Computed values

near-interfacial V_O defect with one Cl atom added, a-HfO2 on a-In2O3, a-In2O3 side of interface 1, d = 0.6 Å
functional: HSE06
remark: one site in one model; a lower structure may be missing; not checked against measurements
Eb(Cl) at EF = EV of a-In2O3 (vs. free Cl atom, Eb > 0 means bound): 0.41 eV
energy required to remove the Cl atom to a free atom, with the Fermi level at midgap of amorphous In2O3: 1.42 eV
binding energy with respect to atomic Cl (positive = exothermic binding) at EF = EC of amorphous In2O3: 2.44 eV